An In atom (bonded to 6 O at 2.11 to 2.31 Å) in InGaZnO4 in a low-density amorphous state at 5.53 g/cm³ (no defects, quench #3) was studied in HSE06 on r2SCAN geometries (remark: such values missed their lab check, which had only other elements; a learned potential made the glass), where its quadrupole coupling C_Q of ¹¹⁵In equals 138 MHz.